Ta₄C₂PS [P-6m2, #187]
functional: HSEsol
computed band gap: 0.00 eV

beta-beryllium oxide, +3% uniaxial strain along [100]
functional: DFT (PBEsol)
computed band gap: 6.98 eV
observed: unstrained BeO (P63mc): band gap = 10.6 eV

AlAsO4 [P3121], +1.5% biaxial strain in the (0001) plane
functional: DD-RSH-CAM
computed band gap: 9.42 eV

TiAu₄Al [Cmmm, #65]
functional: HSE06 hybrid DFT
computed band gap: 0.00 eV